Relaxed structures from a DFT study of one impact of a neutral 25 eV Ar atom on bare amorphous Al2O3; incident along the normal, on a line that passes 0.83 Å from O 1.5 Å below the top and 1.21 Å from Al 1.9 Å below the top

They can include metastable forms, forms that only their symmetry keeps from distorting, and reference structures, such as a clean host or a free molecule. Many lattices were held, and may come from another functional. Learned potentials proposed many of the starting structures, and made any amorphous part.

A slab after an impact (72 Al, 12 H and 114 O atoms), relaxed in r2SCAN with the first 60 atoms held:
198
Lattice="10.2898 10.699 0 -10.437 10.699 0 0 0 24.1" pbc="T T F"
H 0.559 4.656 2
H 0.485 15.355 2
H -0.83 11.412 2.199
H 9.533 11.412 2.199
H -4.731 10.403 2.731
H 5.632 10.403 2.731
O 0.467 5.129 2.829
O -0.616 10.666 2.761
O 9.748 10.666 2.761
O 0.393 15.828 2.829
H -1.147 6.821 3.071
H -1.221 17.52 3.071
O -5.282 10.394 3.52
O 5.081 10.394 3.52
H -4.587 14.024 3.611
H 5.776 14.024 3.611
O -1.696 6.339 3.703
H -9.363 10.731 3.696
H 1 10.731 3.696
O -1.77 17.038 3.703
O -0.469 2.857 3.856
O -3.055 9.059 3.923
O 7.309 9.059 3.923
O -0.542 13.556 3.856
O -3.043 11.811 4.008
O 7.321 11.811 4.008
O -5.227 13.43 4.013
O 5.137 13.43 4.013
O 2.407 3.369 4.13
Al -0.915 4.684 4.081
Al 1.776 5.05 4.104
O 2.843 6.349 4.106
Al -1.723 10.293 4.097
Al 8.641 10.293 4.097
O 2.334 14.068 4.13
Al -0.988 15.383 4.081
Al 1.702 15.749 4.104
O 2.77 17.048 4.106
O -8.729 11.228 4.281
O 1.634 11.228 4.281
Al 1.059 2.227 4.485
Al 0.985 12.926 4.485
O -2.481 4.029 4.639
Al -4.743 11.76 4.626
Al 5.621 11.76 4.626
O -2.555 14.728 4.639
O -0.754 8.793 4.656
O -0.828 19.492 4.656
Al -1.891 2.212 4.85
Al -4.665 9.097 4.78
Al 5.698 9.097 4.78
Al -1.964 12.911 4.85
Al -2.292 7.673 4.858
Al -2.366 18.371 4.858
O -6.587 9.044 5.201
O 3.776 9.044 5.201
O 0.419 4.942 5.326
Al -6.573 13.875 5.336
Al 3.79 13.875 5.336
O 0.345 15.641 5.326
Al 3.148 7.381 5.446
Al -7.432 10.629 5.446
O -1.058 11.401 5.42
O 9.308 11.406 5.429
Al 3.016 18.144 5.362
Al 2.934 10.631 5.527
O -6.408 12.051 5.491
O 3.952 12.069 5.503
O -4.097 7.542 5.554
O 6.354 7.57 5.583
O -4.412 10.42 5.99
O 5.945 10.426 5.968
Al -3.502 4.2 6.096
O 0.81 2.315 6.239
Al -0.057 8.266 6.161
O 0.738 12.982 6.232
O -5.267 14.846 6.202
Al -3.514 14.873 6.165
O 5.034 14.943 6.181
O 1.501 18.446 6.201
Al -0.194 18.989 6.252
O -1.377 7.121 6.373
O 1.59 7.601 6.35
O -1.476 17.801 6.374
O -2.805 13.245 6.537
O 7.477 13.281 6.493
O 2.755 4.042 6.614
O 2.661 14.703 6.623
Al 0.234 0.584 6.724
O 4.135 6.622 6.66
Al 0.147 11.263 6.743
Al 0.977 4.017 6.772
O -6.494 6.752 6.803
Al 0.877 14.661 6.775
O -8.442 10.656 6.897
O 1.947 10.629 7.001
O -3.12 5.559 7.112
Al -4.568 6.844 7.198
Al 5.917 6.865 7.235
O -3.086 16.193 7.241
O -0.406 9.59 7.254
O -0.499 20.309 7.424
Al 4.028 4.945 7.598
Al 5.949 10.048 7.683
Al -4.518 10.096 7.699
Al 3.924 15.508 7.671
Al -1.446 6.034 7.773
Al -1.368 16.746 7.82
Al 2.055 17.759 7.794
O -0.222 4.658 7.949
Al 7.943 12.532 7.945
Al -2.351 12.501 8.018
O -0.316 15.167 8.029
Al 1.817 7.171 8.08
O -0.62 1.329 8.155
O -4.138 8.374 8.178
O 6.363 8.376 8.213
O 7.41 10.902 8.23
O -0.667 12.026 8.194
O 0.231 17.818 8.239
O 4.481 10.57 8.536
O -3.222 11.04 8.485
O 2.456 5.618 8.628
O -5.206 5.909 8.632
O 5.205 5.929 8.635
O 0.097 7.357 8.579
Al -7.878 10.415 8.599
O -6.023 10.5 8.58
O 2.415 16.219 8.633
O 4.516 14.085 8.718
O -5.886 14.156 8.714
O -7.936 8.514 8.826
Al 2.615 10.335 8.774
O 2.565 8.488 8.947
Al -0.313 9.041 8.927
Al 8.962 10.45 9.033
O 2.262 12.164 9.236
Al 0.192 19.308 9.184
O -8.123 12.165 9.267
O -9.59 10.307 9.445
O 7.456 13.378 9.408
O -2.879 13.453 9.439
O -1.849 5.801 9.496
Al 0.53 12 9.528
O 0.752 10.261 9.616
Al 0.552 1.361 9.688
O -1.624 16.651 9.66
O -1.593 19.496 9.666
Al -3.496 8.304 9.848
O -1.863 9.043 9.809
Al -6.968 13.324 9.846
Al -0.447 4.672 9.859
Al 7.077 8.514 9.92
Al 3.436 13.25 9.885
Al 5.837 13.874 9.914
Al -4.541 13.954 9.868
Al -0.531 15.164 9.907
O 0.089 3 10.059
Al -2.663 10.599 10.169
Al 5.184 6.144 10.335
Al 4.912 10.704 10.341
O -0.108 13.435 10.275
Al 2.426 5.389 10.403
Al -5.259 5.998 10.366
Al -5.675 10.692 10.376
Al 2.301 16.004 10.389
O -5.481 12.463 10.527
Al -7.702 8.284 10.626
O -4.171 9.805 10.605
O 6.388 9.921 10.597
O 9.211 11.539 10.553
O 4.914 12.476 10.604
Al -1.546 2.518 10.703
O 0.729 5.611 10.809
O 6.559 7.102 10.792
Al 2.721 8.381 10.768
O 3.403 9.981 10.826
O 2.951 3.859 10.885
O -4.281 4.61 10.903
O 3.571 6.722 10.884
O -3.934 7.018 10.861
Al -1.764 13.241 10.932
O 2.965 14.54 10.881
O -4.355 15.379 10.896
O 0.644 16.101 10.859
O 3.405 17.379 10.867
O 0.823 18.733 10.856
O -6.993 9.792 11.021
Al -2.641 5.64 11.142
Al -2.743 16.396 11.206
Al -0.359 17.505 11.248
O -1.926 11.606 11.289
O -1.686 4.103 11.366
O -1.783 14.869 11.396
Al 0.021 6.982 11.647
O 1.25 8.131 11.643
O -1.572 6.711 12.079
O -1.695 17.386 12.242
